Within PBEsol ΔSCF on r2SCAN+rVV10 geometries, a surface Co atom (bonded to 7 Si, and to C of the adsorbate; 0.3 Å below the adsorbate-free surface's top heavy atom) beside reacted Mo(CO)6 (split into C5MoO5 (on Co and Si) and CO (on Co)) on clean CoSi2(111) surface with Si–Co–Si trilayer termination (coverage 0.91 × 10¹⁴ cm⁻²) (remark: its lab check passed, but had no case like this; other products may be lower) is found to have a Co 2p3/2 binding energy shift relative to the substrate peak of 0.50 eV.
A surface Co atom (bonded to 9 Co, and to 2 F of the adsorbate; 0.2 Å above the adsorbate-free surface's top heavy atom; one of 2 alike) beside the adsorbed product of the step MoF6 → MoF5* + F* on pristine cobalt (0001) substrate (coverage 1.19 × 10¹⁴ cm⁻²) was studied in PBEsol ΔSCF on r2SCAN+rVV10 geometries (remark: its lab check passed, but had no case like this; the product may have lower forms; about the mean of a spin-split line), where its Co 2p3/2 binding energy shift relative to the substrate peak equals -0.25 eV.